Simulation summary

compound; symmetry; system; experiment; theory; remark; result
BPO4; I222, #23; +1.5% strain applied along the [100] axis; -; LDA; doubtful; hole effective mass (harmonic mean over directions) 3.422 m_0
ordered Hg0.5Zn0.5S0.5Se0.5; Pmm2, #25; -; -; PBE; -; V/N 25.1 Å3/atom
Eu3Ni6Si2; Im-3m, #229; -; -; PBE+U; -; unit-cell parameter a 8.981 angstrom
Ta3VSe8; -; two-dimensional crystal; -; r2SCAN; doubtful; vacuum work function 4.85 eV
ilmenite-type ZnSiO3; -; -; -; r2SCAN; -; calculated smallest direct gap 4.885 eV
emplectite (CuBiS2); -; (001) plane strained biaxially by +1.2%; unstrained CuBiS2 (Pnma): band gap = 1.65 eV; RPBE; -; calculated smallest direct gap 0.636 eV
Cu5Ge2; R-3m, #166; -; -; PBEsol; -; calculated VBM–CBM gap 0.00 eV
ordered Ta1.5Nb0.5O5; Pmm2, #25; +1.5% strain applied along the [001] axis; -; r2SCAN; -; "d_max from Ta to its first coordination shell 2.340 angstrom; average transverse strain -0.498 %"